Calculated properties

With PBEsol, we obtain for In2Ga3AlAs6 (space group #8) (+1.5% equibiaxial strain in (001)) a distance from indium to the furthest atom in its first coordination sphere of 2.638 Å and a (001) out-of-plane strain of -1.205 %.

Calculations on In3AlAs4 (space group #8) (-1% [100] uniaxial strain) with PBE yield a distance from indium to the furthest atom in its first coordination sphere of 2.698 Å and an average lateral strain of 0.220 %.

With PBE, we obtain for Ca2In2O5 (space group #46) (+1% equibiaxial strain in (001)) a distance from indium to the furthest atom in its first coordination sphere of 2.294 Å and a (001) out-of-plane strain of -0.694 %.

Calculations on NiAg3In8 (space group #5) (-0.5% [001] uniaxial strain) with PBEsol yield a distance from indium to the furthest atom in its first coordination sphere of 3.754 Å and an average lateral strain of 0.207 %.

Calculations on In4PAs2Sb (space group #25) (-2.4% equibiaxial strain in (001)) with PBEsol yield a distance from indium to the furthest atom in its first coordination sphere of 2.779 Å and a (001) out-of-plane strain of 2.630 %.

Calculations on InCuO (space group #39) with PBE yield a distance from indium to the furthest atom in its first coordination sphere of 2.600 Å.

Calculations on InSn5 (space group #22) (-2% equibiaxial strain in (001)) with PBE yield a distance from indium to the furthest atom in its first coordination sphere of 3.163 Å and a (001) out-of-plane strain of 1.841 %.

Calculations on InGaTe2 (space group #23) (+2% equibiaxial strain in (100)) with PBE yield a distance from indium to the furthest atom in its first coordination sphere of 3.636 Å and a (100) out-of-plane strain of -0.885 %.